Computed values

Crystal & Case & Functional & Remark & Work function [eV] \\
\hline
GeAsSe & Ga replacing Ge (site 1 of 2) in a sheet, x_Ga = 25% & HSE06 & doubtful: a missing or small moment may come from starting with too little spin, or none & 5.9 \\